Computed values

We ran PBEsol + Kubo-Greenwood on randomly placed interstitial B atoms in RuAl (space group Pm-3m) (2.8 per 100 lattice sites, atoms at rest, averaged over directions) (remark: not checked against measurements) and found that its residual resistivity is 8.3 μΩ cm and its residual resistivity per defect concentration is 2.9 μΩ cm per % of sites.

We ran LDA + Kubo-Greenwood on PBEsol geometries on a random distribution of Pd on the Al sublattice of Al (space group Fm-3m, #225) (N_defects/N_sites = 2.9/100, static ions, directional average) and found that its residual resistivity is 5.2 μΩ cm and its residual resistivity per defect concentration is 1.8 μΩ cm per % of sites.

We ran LDA + Kubo-Greenwood on PBEsol geometries on randomly placed Co atoms on Ni sites in NiSi (space group Pnma) (3.1 per 100 lattice sites, or 6% of the Ni sites, atoms at rest, averaged over directions) (remark: the extrapolation to zero broadening is over 20% unsure) and found that its residual resistivity is 6.6 μΩ cm and its residual resistivity per defect concentration is 2.1 μΩ cm per % of sites.

When randomly placed F atoms on Ni sites in NiAl (space group Pm-3m) (6.1 per 100 lattice sites, or 12% of the Ni sites, atoms at rest, averaged over directions) is calculated with LDA + Kubo-Greenwood on PBEsol geometries (remark: many defects may have changed form on relaxing), the residual resistivity is 58.4 μΩ cm and the residual resistivity per defect concentration is 9.5 μΩ cm per % of sites.

We ran PBEsol + Kubo-Greenwood on a random distribution of Nb on the W sublattice of W (space group Im-3m, #229) (N_defects/N_sites = 6.0/100, static ions, directional average) (remark: the extrapolation to zero broadening is over 20% unsure; spin-orbit coupling, which is left out, would probably raise it) and found that its residual resistivity is 1.5 μΩ cm and its residual resistivity per defect concentration is 0.25 μΩ cm per % of sites.

We ran LDA + Kubo-Greenwood on PBEsol geometries on a random distribution of Mo on the Sc sublattice of Al3Sc (space group Pm-3m, #221) (12.0 defects per 100 lattice sites, i.e. 48% of the Sc sublattice, static lattice, directionally averaged) and found that its residual resistivity is 113 μΩ cm and its residual resistivity per defect concentration is 9.4 μΩ cm per % of sites.

We ran PBEsol + Kubo-Greenwood on randomly placed Nb atoms on Rh sites in Rh (space group Fm-3m) (5.8 per 100 lattice sites, atoms at rest, averaged over directions) and found that its residual resistivity is 14.7 μΩ cm and its residual resistivity per defect concentration is 2.5 μΩ cm per % of sites.

We ran LDA + Kubo-Greenwood on PBEsol geometries on randomly placed W atoms on Ti sites in TiSi2 (space group Fddd) (2.9 per 100 lattice sites, or 9% of the Ti sites, atoms at rest, averaged over directions) (remark: the extrapolation to zero broadening is over 20% unsure) and found that its residual resistivity is 16.4 μΩ cm and its residual resistivity per defect concentration is 5.7 μΩ cm per % of sites.